When Ga_Ni in Co2Pd3Ni [Cm, #8] (1 in 6) is calculated with DFT (r2SCAN) (remark: doubtful: the cells may differ in a second way, such as a distortion that only some of them made, so their differences needn't come from the stated change), the substitution energy is -1.25 eV.

We ran r²SCAN+D3(BJ)-ATM on S substituting for O (next to 2 Al and 1 Ru) in RuAlO4 [P21/c] (1 in 24) (remark: doubtful: it includes the strain energy of another functional's geometry) and found that its substitution energy is 3.54 eV.

We ran GAM on Ni_Pt in MgScPtCu [F-43m, #216] (1 in 8) and found that its DOS near E_F (about ±0.4 eV) is 0.632 states/eV per atom.

We ran DFT-PBEsol on RbInBr2 [C2/c, #15] and found that its volume is 37.2 Å³ per atom.

When a Fe2MnGeN(100) slab [I4/mcm, #140] (7.7 Å film) is calculated with DFT (r2SCAN) (remark: not the ground state), the theoretical band-gap energy is 0.00 eV.

We ran DFT-PBEsol on La5NO2Se4 [C2/m, #12] and found that its harmonic average of the effective mass of holes over crystal directions is 2.078 m0.

We ran r²SCAN+SOC on neutral V_Ti in TiIrSi [P31m, #157] (27-atom cell) (remark: doubtful: the average over energy may be far from the value at the Fermi level itself, and can even change the other way) and found that its DOS near E_F (about ±0.4 eV) is 0.518 states/eV per atom.

When Sn_P in BaNi2P2O8 [R-3, #148] (1 in 8) is calculated with DFT-PBEsol (remark: not the ground state), the largest local spin magnetic moment μ_spin is 1.570 Bohr magnetons.

We ran v2-sregTM on a TiAl5(010) slab [C2/m, #12] (12.8 Å film) and found that its workfunction is 4.00 eV.

We ran MACE-MPA-0 (machine-learned potential) on Zr2Ti2Nb2Ni9 [P1, #1] and found that its ΔH_mix relative to Ti2Nb4Ni9 (Cm) and Zr4Ti2Ni9 (Cm) is 2.413 meV/atom.

When the (100) surface of VMo5 [Cmmm] (4.4 Å film) is calculated with DFT (r2SCAN), the E_surf is 2.96 J/m².

We ran DFT (r2SCAN) on Ga_Si in Y3Co7Si2 [C2/m, #12] (1 in 6) and found that its substitution energy is 0.66 eV.

We ran hybrid DFT (HSE06) on a neutral P vacancy in NaGeP [R3m] (48-atom cell) (remark: doubtful) and found that its theoretical largest eigenvalue gap in the neighborhood of the Fermi level is 0.515 eV, its total spin magnetic moment of the cell is 0.500 Bohr magnetons and its largest local spin magnetic moment μ_spin is 0.043 Bohr magnetons.

We ran PET-OMat-S (machine-learned potential) on a KAu3Sn3(010) slab [Pmmn, #59] (11.5 Å film) and found that its E_surf is 0.45 J/m².

When Hf_Sc in MgScCrS4 [Imma, #74] (1 in 4) is calculated with DFT (r2SCAN) (remark: doubtful: the moment doesn't fit the electron count, so bands are partly filled on this k-mesh), the theoretical largest eigenvalue gap in the neighborhood of the Fermi level is 1.320 eV and the theoretical HOMO-LUMO gap is 0.000 eV.

When a neutral Au vacancy in LaAu2Ge2 [I4/mmm] (25-atom cell, from the pure elements) is calculated with hybrid DFT (HSE06) (remark: doubtful: it includes the strain energy of another functional's geometry), the ΔE_f is 0.72 eV.

We ran PET-MAD-S 1.6 (machine-learned potential) on ScAu5 [C2/m, #12] and found that its min. optical phonon freq. at Γ (imag. as negative) is 57.29 cm^-1.

When neutral Cu_Zr in ordered ZrCuGe0.5Si0.5Sb [P-4m2, #115] (32-atom cell, from the pure elements) is calculated with DFT-PBEsol, the ΔE_f is 3.14 eV.

We ran DFT (r2SCAN) on MnRu2RhGa2 [C2/m, #12] (remark: not the ground state) and found that its E_form is -0.45 eV atom⁻¹.

When neutral C_i in Ir4Co [C2/m, #12] (30-atom cell, Co-rich) is calculated with r²SCAN+rVV10 (remark: doubtful: it includes the strain energy of another functional's geometry), the ΔE_f is 1.71 eV.

When a CoPdNi2(100) slab [I-4m2, #119] (3.6 Å film) is calculated with PBEsol+SOC, the workfunction is 5.01 eV.

When a neutral Al-on-Zn antisite in LaZnAl [Pnma] (24-atom cell) is calculated with DFT (r2SCAN), the DOS near E_F (about ±0.4 eV) is 0.539 states/eV per atom.

When the (010) surface of IrCoNiAl3 [Amm2] (8.2 Å film) is calculated with DFT-PBEsol, the workfunction is 4.99 eV.

When Ni8BC3 [P422, #89] is calculated with DFT-PBEsol, the DOS near E_F (about ±0.4 eV) is 0.548 states/eV per atom and the maximum phonon frequency at Γ (simulation cell) is 548.9 cm^-1.